First-principles data

r2SCAN+U gives RbNpTiO$_{5}$ in C2/c a V$_{zz}$(Rb) of 6.15 ×10²¹ V/m², an asymmetry parameter η of the Rb EFG tensor of 0.55, an absolute value of the nuclear quadrupole coupling constant of rubidium of 19.8 MHz, a highest pure quadrupole resonance frequency of rubidium of 10.4 MHz, a V$_{zz}$(Ti) of 1.80 ×10²¹ V/m² and an asymmetry parameter η of the Ti EFG tensor of 0.52.
r2SCAN gives LaRh$_{2}$Bi in Pnma a V$_{zz}$(La) of 4.39 ×10²¹ V/m², an asymmetry parameter η of the La EFG tensor of 0.70, an absolute value of the nuclear quadrupole coupling constant of lanthanum of 21.8 MHz, a highest pure quadrupole resonance frequency of lanthanum of 4.44 MHz, a V$_{zz}$(Bi) of 22.3 ×10²¹ V/m² and an asymmetry parameter η of the Bi EFG tensor of 0.34.
r2SCAN+rVV10 gives osmium oxide tetrafluoride in P2$_{1}$/c a V$_{zz}$(O) of -9.31 ×10²¹ V/m², an asymmetry parameter η of the O EFG tensor of 0.08, an absolute value of the nuclear quadrupole coupling constant of oxygen of 5.76 MHz and a highest pure quadrupole resonance frequency of oxygen of 1.73 MHz.
r2SCAN+U predicts that BiFeO$_{4}$ in I4$_{1}$/a has a V$_{zz}$(Bi) of 24.6 ×10²¹ V/m², an asymmetry parameter η of the Bi EFG tensor of 0.00, an absolute value of the nuclear quadrupole coupling constant of bismuth of 251 MHz, a highest pure quadrupole resonance frequency of bismuth of 41.9 MHz, a V$_{zz}$(Fe) of 8.27 ×10²¹ V/m² and an asymmetry parameter η of the Fe EFG tensor of 0.00.
r2SCAN gives Sr$_{6}$HoSc(BO$_{3}$)$_{6}$ in R$\bar{3}$ a V$_{zz}$(Sr) of -4.60 ×10²¹ V/m², an asymmetry parameter η of the Sr EFG tensor of 0.74, an absolute value of the nuclear quadrupole coupling constant of strontium of 34.0 MHz, a highest pure quadrupole resonance frequency of strontium of 5.40 MHz, a V$_{zz}$(Sc) of 1.64 ×10²¹ V/m² and an asymmetry parameter η of the Sc EFG tensor of 0.00.
r2SCAN gives Fr$_{2}$NaMnH$_{6}$ in P$\bar{3}$m1 a V$_{zz}$(Fr) of 19.2 ×10²¹ V/m², an asymmetry parameter η of the Fr EFG tensor of 0.00, a V$_{zz}$(Na) of -3.51 ×10²¹ V/m², an asymmetry parameter η of the Na EFG tensor of 0.00, an absolute value of the nuclear quadrupole coupling constant of sodium of 8.83 MHz and a highest pure quadrupole resonance frequency of sodium of 4.41 MHz.
r2SCAN gives copper germanate in P2$_{1}$/c a V$_{zz}$(Ge) of 3.48 ×10²¹ V/m², an asymmetry parameter η of the Ge EFG tensor of 0.26, an absolute value of the nuclear quadrupole coupling constant of germanium of 16.5 MHz and a highest pure quadrupole resonance frequency of germanium of 2.73 MHz.
r2SCAN+U+rVV10 predicts that PbMnIn$_{2}$Br$_{6}$ in P2$_{1}$/c has a V$_{zz}$(In) of 1.47 ×10²¹ V/m², an asymmetry parameter η of the In EFG tensor of 0.97, an absolute value of the nuclear quadrupole coupling constant of indium of 27.4 MHz and a highest pure quadrupole resonance frequency of indium of 4.21 MHz.
r2SCAN predicts that Sc$_{6}$ZnAl$_{3}$ in P2$_{1}$/m has a V$_{zz}$(Zn) of -1.43 ×10²¹ V/m², an asymmetry parameter η of the Zn EFG tensor of 0.24, an absolute value of the nuclear quadrupole coupling constant of zinc of 4.21 MHz and a highest pure quadrupole resonance frequency of zinc of 1.25 MHz.
r2SCAN gives La(TeO3)Cl in Pnma a V$_{zz}$(Cl) of 2.65 ×10²¹ V/m², an asymmetry parameter η of the Cl EFG tensor of 0.42, an absolute value of the nuclear quadrupole coupling constant of chlorine of 5.23 MHz and a highest pure quadrupole resonance frequency of chlorine of 2.69 MHz.
r2SCAN predicts that Y$_{5}$Cu$_{2}$Al in I4/mcm has a V$_{zz}$(Cu) of -3.40 ×10²¹ V/m², an asymmetry parameter η of the Cu EFG tensor of 0.52, an absolute value of the nuclear quadrupole coupling constant of copper of 18.1 MHz, a highest pure quadrupole resonance frequency of copper of 9.44 MHz, a V$_{zz}$(Al) of -0.67 ×10²¹ V/m² and an asymmetry parameter η of the Al EFG tensor of 0.00.
r2SCAN+rVV10 predicts that RbCu$_{2}$I$_{3}$ in Pnma has a V$_{zz}$(Rb) of 1.65 ×10²¹ V/m², an asymmetry parameter η of the Rb EFG tensor of 0.93, an absolute value of the nuclear quadrupole coupling constant of rubidium of 5.34 MHz, a highest pure quadrupole resonance frequency of rubidium of 3.03 MHz, a V$_{zz}$(Cu) of 1.66 ×10²¹ V/m² and an asymmetry parameter η of the Cu EFG tensor of 0.75.
r2SCAN+rVV10 gives Rb$_{3}$TlS$_{3}$ in C2/m a V$_{zz}$(Tl) of 27.3 ×10²¹ V/m² and an asymmetry parameter η of the Tl EFG tensor of 0.59.
r2SCAN+rVV10 gives C$_{15}$H$_{14}$FeO$_{4}$ in Cc a V$_{zz}$(Fe) of 10.9 ×10²¹ V/m² and an asymmetry parameter η of the Fe EFG tensor of 0.27.
r2SCAN+U+rVV10 gives CrI3 in R-3 a V$_{zz}$(Cr) of 0.191 ×10²¹ V/m², an asymmetry parameter η of the Cr EFG tensor of 0.00, an absolute value of the nuclear quadrupole coupling constant of chromium of 0.693 MHz, a highest pure quadrupole resonance frequency of chromium of 0.346 MHz, a V$_{zz}$(I) of -42.1 ×10²¹ V/m² and an asymmetry parameter η of the I EFG tensor of 0.26.
r2SCAN+rVV10 gives Rb$_{3}$VO$_{2}$S$_{2}$ in Fmm2 a V$_{zz}$(V) of -3.05 ×10²¹ V/m², an asymmetry parameter η of the V EFG tensor of 0.70, an absolute value of the nuclear quadrupole coupling constant of vanadium of 3.84 MHz, a highest pure quadrupole resonance frequency of vanadium of 0.779 MHz, a V$_{zz}$(O) of -1.97 ×10²¹ V/m² and an asymmetry parameter η of the O EFG tensor of 0.58.
r2SCAN predicts that Na$_{3}$MgHP$_{2}$O$_{8}$ in P$\bar{1}$ has a V$_{zz}$(Mg) of -0.85 ×10²¹ V/m², an asymmetry parameter η of the Mg EFG tensor of 0.29, an absolute value of the nuclear quadrupole coupling constant of magnesium of 4.11 MHz, a highest pure quadrupole resonance frequency of magnesium of 1.21 MHz, a V$_{zz}$(H) of -0.34 ×10²¹ V/m² and an asymmetry parameter η of the H EFG tensor of 0.94.
r2SCAN gives Ta$_{3}$Nb$_{4}$Ru in P4/mmm a V$_{zz}$(Ru) of -7.01 ×10²¹ V/m², an asymmetry parameter η of the Ru EFG tensor of 0.00, an absolute value of the nuclear quadrupole coupling constant of ruthenium of 78.0 MHz and a highest pure quadrupole resonance frequency of ruthenium of 23.4 MHz.
r2SCAN+rVV10 gives BaYAuTeSe$_{2}$ in Cmcm a V$_{zz}$(Ba) of 2.55 ×10²¹ V/m², an asymmetry parameter η of the Ba EFG tensor of 0.65, an absolute value of the nuclear quadrupole coupling constant of barium of 14.5 MHz, a highest pure quadrupole resonance frequency of barium of 7.77 MHz, a V$_{zz}$(Y) of 3.04 ×10²¹ V/m² and an asymmetry parameter η of the Y EFG tensor of 0.04.
r2SCAN predicts that ScTi$_{3}$Fe$_{8}$ in R3m has a V$_{zz}$(Sc) of 0.11 ×10²¹ V/m², an asymmetry parameter η of the Sc EFG tensor of 0.00, an absolute value of the nuclear quadrupole coupling constant of scandium of 0.571 MHz and a highest pure quadrupole resonance frequency of scandium of 0.122 MHz.
r2SCAN predicts that LaCeCu$_{2}$O$_{2}$Se$_{2}$ in P4mm has a V$_{zz}$(La) of 7.22 ×10²¹ V/m², an asymmetry parameter η of the La EFG tensor of 0.03, an absolute value of the nuclear quadrupole coupling constant of lanthanum of 36.0 MHz, a highest pure quadrupole resonance frequency of lanthanum of 7.71 MHz, a V$_{zz}$(Cu) of -0.31 ×10²¹ V/m² and an asymmetry parameter η of the Cu EFG tensor of 0.20.
r2SCAN gives LiTa6O15 in Pmc21 a V$_{zz}$(Li) of 0.18 ×10²¹ V/m², an asymmetry parameter η of the Li EFG tensor of 0.73, an absolute value of the nuclear quadrupole coupling constant of lithium of 0.173 MHz and a highest pure quadrupole resonance frequency of lithium of 0.094 MHz.
r2SCAN+rVV10 gives C$_{2}$H$_{12}$FeN$_{10}$O$_{6}$ in P$\bar{1}$ a V$_{zz}$(Fe) of 9.11 ×10²¹ V/m², an asymmetry parameter η of the Fe EFG tensor of 0.36, a V$_{zz}$(C) of -0.70 ×10²¹ V/m² and an asymmetry parameter η of the C EFG tensor of 0.95.
r2SCAN gives Ca$_{2}$Au$_{3}$AlGe$_{4}$ in P$\bar{4}$m2 a V$_{zz}$(Ca) of 1.42 ×10²¹ V/m², an asymmetry parameter η of the Ca EFG tensor of 0.06, an absolute value of the nuclear quadrupole coupling constant of calcium of 1.40 MHz, a highest pure quadrupole resonance frequency of calcium of 0.300 MHz, a V$_{zz}$(Al) of -1.64 ×10²¹ V/m² and an asymmetry parameter η of the Al EFG tensor of 0.00.